First-principles data

formula & symmetry & case & theory & result \\
\hline
ordered Ga$_{0.125}$Al$_{0.875}$N & #8 & Ti dopant on an Al site, ordered alloy, Wyckoff position 4b, coordinated by 4 N at an average distance of 1.89 Å & DD-RSH-CAM & distance from the Ti atom to its nearest neighbour, N (charge +1) 1.90 Å; displacement of the Ti atom from the lattice site (charge +1) 0.03 Å; distance from the Ti atom to its nearest neighbour, N (charge 0) 1.96 Å; displacement of the Ti atom from the lattice site (charge 0) 0.09 Å; distance from the Ti atom to its nearest neighbour, N (charge -1) 2.08 Å; displacement of the Ti atom from the lattice site (charge -1) 0.14 Å \\
β-silicon nitride & - & interstitial Ti atom & HSE06 & distance from the Ti atom to its nearest neighbour, N (charge +2) 2.38 Å; distance from the Ti atom to its nearest neighbour, N (charge +1) 2.43 Å; distance from the Ti atom to its nearest neighbour, N (charge 0) 2.44 Å; distance from the Ti atom to its nearest neighbour, N (charge -1) 2.47 Å; distance from the Ti atom to its nearest neighbour, N (charge -4) 1.96 Å \\